Computed values

Q: What does DFT (PBE) give for ZrSi2 in Cmcm?
A: The DOS within ~0.4 eV of E$_F$ is 0.254 states/eV per atom.

Q: What does DFT (r2SCAN) give for Hg$_3$PbCd$_2$S$_3$Se$_3$ in P31m (remark: doubtful: it includes the strain energy of another functional's geometry)?
A: The formation energy from the elements is -0.42 eV per atom.

Q: What does DFT-LDA give for a 2D slab of WNbS$_4$ in Cm (2-layer slab)?
A: The work function is 6.23 eV.

Q: What does PBE+D3(BJ) give for ZrHf$_2$Se$_3$Te$_3$ in Cm?
A: The average spacing between adjacent layers is 6.429 Å.

Task: estimate the AM05 result for a neutral Ga vacancy in AlGaTi$_4$C$_2$ in P-6m2 (supercell of 32 atoms).
Answer: DOS within ~0.4 eV of E$_F$ 0.471 states/eV per atom

Q: What does LDA+SOC give for a (11-20) slab of CuAl (≈10 Å thick, Al → In substitution at the outermost Al sites)?
A: The work function is 4.43 eV.

Q: What does DFT (PBE) give for L12 Al$_3$Ti in Pm-3m?
A: The mean atomic volume is 15.7 A^3/atom.

Q: What does PET-OMAD-S (machine-learned potential) give for ordered TaAs$_{0.5}$P$_{0.5}$ in Imm2?
A: The isotropic shear modulus μ (Hill approximation) is 99.82 GPa and the E$_{VRH}$ is 255.1 GPa.

Task: estimate the DFT (r2SCAN) result for Ba2CaHfZr2O9 in Amm2.
Answer: computed E$_{gap}$ 3.86 eV

Task: estimate the DFT (PBE) result for AlGa$_2$In$_2$P$_5$(11-20) surface in R3m (slab thickness = 4.0 Å).
Answer: electron affinity χ 3.67 eV

Task: estimate the PET-MAD-S 1.6 (machine-learned potential) result for PbSiGe$_2$ in R3m.
Answer: lowest optical phonon frequency at Γ (imaginary shown as negative) 48.20 cm⁻¹

Q: What does DFT (r2SCAN) give for Ti-site Sn in Ti$_2$PbSrO$_6$ in Pmm2 (1-in-8 replacement)?
A: The lattice constant a is 3.925 Å, the cell parameter along the b axis is 7.867 Å, the c is 4.040 Å, the avg. dopant–NN distance (6 neighbors) is 2.046 Å and the volume change per atom is 0.841 %.